| crystal | space group | system | functional | remark | result | experiment |
|---|---|---|---|---|---|---|
| AgCsO | I4/mmm | neutral O vacancy, 36-atom cell, from the pure elements | MACE-MPA-0+D3(BJ) (machine-learned potential) | - | E_form 3.29 eV | - |
| Pt3Li2B | P4332 | (001)-oriented surface, 8.4 Å film | PBEsol | - | WF 4.50 eV | - |
| rhombohedral graphite (carbon) | - | neutral Li at an interstitial site, under -0.75% of biaxial strain in the (0001) plane, 32-atom cell | rev-vdW-DF2 | - | maximum displacement of a host atom from its unrelaxed position 0.236 Å | - |
| Sn2GeSiO8 | P2/m | neutral Si on the Ge site, 48-atom cell, from the pure elements | PBE | doubtful: it includes the strain energy of another functional's geometry | E_form -3.01 eV | - |
| MoSeTe | P63mc | ultrathin sheet, 1 layer | rev-vdW-DF2 | doubtful | electron affinity χ 4.39 eV | - |
| MoTiN2 | P63/mmc | neutral Ti vacancy, 32-atom cell | PBEsol | - | DOS within ~0.4 eV of E_F 0.474 states/eV per atom | - |
| D023 ZrAl3 | I4/mmm | - | PBE | - | DOS within ~0.2 eV of E_F 0.265 states/eV per atom | - |
| Tl3AsSeS2 | Cm | - | PBEsol | - | electron effective mass 0.27 m_e | - |
| TiZrC2 | R-3m | P replacing C, 25% P | WC | - | DOS within ~0.4 eV of E_F 0.219 states/eV per atom | - |
| RuPdGe2 | P21 | (100) surface, 9.7 Å film | PBEsol | - | avg. NN distance r_NN 2.503 Å; slab thickness between the outermost nuclei 7.955 Å; shortest interatomic contact 2.476 Å | - |
| Mn2P2S3Te3 | Cm | sheet, 2 layers | rev-vdW-DF2 | - | avg. NN distance r_NN 2.317 Å; vertical height h between the lowest and highest atoms 10.03 Å; average interlayer spacing 6.696 Å | - |
| clausthalite (lead(II) selenide) | - | - | HSEsol | - | computed largest eigenvalue gap in the neighborhood of the Fermi level 0.858 eV; computed energy gap between occupied and unoccupied states 0.858 eV | band gap 0.28 eV (300 K) |
| NiPdGeSi | Pm | - | PBE | - | DOS within ~0.4 eV of E_F 0.292 states/eV per atom | - |
| Nb3N5 | Cmcm | - | PBE | - | volume 12.9 Å³ per atom | - |
| SmOCl (samarium oxide chloride) | P4/nmm | - | PBEsol | doubtful | DOS within ~0.4 eV of E_F 2.030 states/eV per atom; spin polarisation of the electronic states near the Fermi level 100 % | - |
| Ga2Au | - | thin (111)-oriented layer, about 7 Å thick, with In for the outermost Ga | PBE | - | DOS within ~0.2 eV of E_F 0.417 states/eV per atom | - |
| Cd2ZnTe3 | P3m1 | (11-20) surface, 9.2 Å film | LDA | - | electron affinity χ 4.14 eV | - |
| CuO | P42/mmc | - | PBE+D3(BJ) | - | DOS within ~0.2 eV of E_F 0.542 states/eV per atom; ⟨v_F⟩ 3.051 10⁵ m/s | - |
| Cr2I5Cl | - | ultrathin sheet | PBE | doubtful: the cell and its end members may not have kept one structure | E_mix (reference: CrCl3 and CrI3 sheets of the same type) 9.452 meV/atom | - |
| InB3P2Sb2 | R3m | (11-20)-oriented surface, 9.3 Å film | HSE03 | - | ionization potential (IP) 5.02 eV | - |
| SrBaF2I2 | R-3m | - | PBE | doubtful: it includes the strain energy of another functional's geometry | formation energy from the elements -2.65 eV atom⁻¹ | - |
| TiZrHfGeO8 | Pmmm | - | PBE | - | volume 11.6 Å³ per atom | - |
| C15 Pt2Sr | - | - | PBEsol | - | DOS within ~0.4 eV of E_F 0.567 states/eV per atom | - |
| MoNbS2Se2 | Pm | - | SCAN | doubtful: it includes the strain energy of another functional's geometry | formation energy from the elements -0.91 eV atom⁻¹ | - |